Simulation summary

Task: estimate the r²SCAN result for Ru on Si's site in 4H-SiC [P63mc] (4H polytype, hexagonal (h) Si site, charge +1, 1 unpaired electron) (remark: rough, as its electronic state depends on the k-points).
Answer: off-center displacement of Ru 0.02 Å